Calculations on ScGa$_3$N$_4$ (10-1) (space group No. 8) with r2SCAN yield an E$_{surf}$ of 1.7 J m⁻².

With r2SCAN, we obtain for the (11-20) surface of Mg3Ag4In (space group R-3m) an E$_{surf}$ of 0.9 J m⁻².

With r2SCAN, we obtain for the (10-12) surface of SrAcAl (space group P63/mmc) an E$_{surf}$ of 0.7 J m⁻².

With r2SCAN+rVV10, we obtain for a (001)-oriented surface of Sc$_2$(SeO$_3$)(SeO$_4$)(TeO$_3$) (space group No. 14) an E$_{surf}$ of 0.6 J m⁻².

With r2SCAN+rVV10, we obtain for ScZr$_2$In (116) (space group No. 139) an E$_{surf}$ of 1.9 J m⁻².

Calculations on Zr$_2$TiN (10-16) (space group No. 194) with r2SCAN yield an E$_{surf}$ of 1.8 J m⁻².

With r2SCAN, we obtain for Cu$_{11}$Sb$_3$ (140) (space group No. 38) an E$_{surf}$ of 0.7 J m⁻².

Calculations on the (001) surface of SrRu2Ge2B (space group P4/mmm) with r2SCAN yield an E$_{surf}$ of 0.7 J m⁻².

Calculations on spinel CdCr$_2$O$_4$ (311) with r2SCAN+U (remark: may be polar) yield an E$_{surf}$ of 1.7 J m⁻².

Calculations on the (100) surface of TiIrGe (space group Pnma) with r2SCAN yield an E$_{surf}$ of 1.8 J m⁻².

Calculations on the (11-21) surface of Y5Ga3 (space group P63/mcm) with r2SCAN yield an E$_{surf}$ of 1.2 J m⁻².

Calculations on Ni$_3$B (001) (space group No. 62) (no spin) with LDA yield an E$_{surf}$ of 2.9 J m⁻².

Calculations on Ti$_5$Sn$_2$N$_3$ (01-12) (space group No. 166) with r2SCAN yield an E$_{surf}$ of 1.3 J m⁻².

With r2SCAN+U, we obtain for MgNiGe$_2$O$_6$ (010) (space group No. 15) an E$_{surf}$ of 1.0 J m⁻².

Calculations on Sr$_8$Hf$_7$TiN$_{16}$ (100) (space group No. 12) with r2SCAN yield an E$_{surf}$ of 0.8 J m⁻².

With r2SCAN, we obtain for the (10-13) surface of Tc2Fe3Al4 (space group P-3m1) an E$_{surf}$ of 2.0 J m⁻².

With r2SCAN, we obtain for the (100) surface of MgSi23 (space group Pm-3n) an E$_{surf}$ of 1.1 J m⁻².

With r2SCAN, we obtain for KGaGe (0001) (space group No. 194) (remark: may be polar) an E$_{surf}$ of 0.7 J m⁻².

Calculations on O3-NaScO$_2$ (10-14) with r2SCAN+rVV10 yield an E$_{surf}$ of 1.0 J m⁻².

Calculations on the (11-26) surface of BaCa6O(PO4)4 (space group R-3m) with r2SCAN yield an E$_{surf}$ of 0.9 J m⁻².

Calculations on Rb$_2$NaMoCl$_6$ (110) (space group No. 225) with r2SCAN+U+rVV10 yield an E$_{surf}$ of 0.3 J m⁻².

With r2SCAN, we obtain for the (100) surface of InGa2N3 (space group Cmc21) an E$_{surf}$ of 1.8 J m⁻².

With r2SCAN, we obtain for Nb$_5$Si$_3$ (211) (space group No. 140) an E$_{surf}$ of 2.6 J m⁻².

Calculations on the (021) surface of La24YIn7O48 (space group Cm) with r2SCAN yield an E$_{surf}$ of 0.8 J m⁻².

Calculations on the (201) surface of Nb2Cr2C3 (space group C2/m) with r2SCAN+rVV10 yield an E$_{surf}$ of 2.3 J m⁻².

Calculations on the (010) surface of MgZn7O8 (space group Cm) with r2SCAN yield an E$_{surf}$ of 1.7 J m⁻².

Calculations on Zr$_2$NiGa$_3$ (20-1) (space group No. 8) (no spin) with r2SCAN yield an E$_{surf}$ of 1.6 J m⁻².

Calculations on Ni$_3$Si (100) (space group No. 82) (no spin) with r2SCAN yield an E$_{surf}$ of 2.2 J m⁻².

Calculations on FeCo$_6$Al$_5$ (131) (space group No. 65) with RPBE yield an E$_{surf}$ of 2.2 J m⁻².

With r2SCAN, we obtain for Sr$_2$TaN$_3$ (010) (space group No. 15) an E$_{surf}$ of 0.8 J m⁻².

With r2SCAN, we obtain for Tb$_3$Cu$_2$Ge$_4$ (112) (space group No. 12) an E$_{surf}$ of 1.2 J m⁻².

Calculations on B2 HfPd (210) with r2SCAN yield an E$_{surf}$ of 1.9 J m⁻².